First-principles data

- zircon-type ZrSiO₄, substitutional Cd impurity at the Si site (CdSi): r²SCAN distance from the Cd atom to its nearest neighbour, O (charge -2) 1.97 Å, displacement of the Cd atom from the lattice site (charge -2) 0.53 Å